First-principles data

Calculations on KGa3 (I-4m2) (gap: HSE06, wavelength: 1550, thickness: 500) with DFT (r2SCAN) yield a computed Kane energy at the minimum direct band gap of 0.28 eV.
With r²SCAN+rVV10, we obtain for Al<sub>6</sub>Mg<sub>6</sub>Ge<sub>4</sub>S<sub>19</sub> (#6) (gap: HSE06, wavelength: 589, thickness: 500) a computed Kane energy at the minimum direct band gap of 0.59 eV.
Calculations on double perovskite ReSr<sub>2</sub>LiO<sub>6</sub> (#225) with DFT (r2SCAN) yield a computed Kane energy at the minimum direct band gap of 0.00 eV.
Calculations on K<sub>2</sub>Te<sub>3</sub> (#15) (gap: HSE06, wavelength: 589, thickness: 500) with DFT (r2SCAN) yield a computed Kane energy at the minimum direct band gap of 0.00 eV.
With DFT (r2SCAN), we obtain for KSbP<sub>2</sub>O<sub>8</sub> (#148) a computed Kane energy at the minimum direct band gap of 0.06 eV.
With r²SCAN+rVV10, we obtain for Y<sub>2</sub>O<sub>4</sub> (#12) (gap: HSE06, wavelength: 589, thickness: 500) a computed Kane energy at the minimum direct band gap of 0.06 eV.
With r²SCAN+rVV10, we obtain for Sn<sub>2</sub>Ag<sub>2</sub>Ca<sub>2</sub>Te<sub>5</sub> (#164) (gap: HSE06, wavelength: 589, thickness: 500) a computed Kane energy at the minimum direct band gap of 0.71 eV.
Calculations on LiGe<sub>2</sub>N<sub>3</sub> (#44) with r²SCAN+rVV10 yield a computed Kane energy at the minimum direct band gap of 1.41 eV.
Calculations on vacancy-ordered double perovskite Cs<sub>2</sub>TeCl<sub>6</sub> (gap: HSE06, wavelength: 589, thickness: 500) with r²SCAN+rVV10 yield a computed Kane energy at the minimum direct band gap of 1.58 eV.
Calculations on alpha-GeTe with DFT (r2SCAN) yield a computed Kane energy at the minimum direct band gap of 4.49 eV.
Calculations on Ga<sub>2</sub>Sr<sub>3</sub>Se<sub>6</sub> (#15) with r²SCAN+rVV10 yield a computed Kane energy at the minimum direct band gap of 0.00 eV.
Calculations on MoNbLiO<sub>6</sub> (#113) with DFT (r2SCAN) yield a computed Kane energy at the minimum direct band gap of 0.00 eV.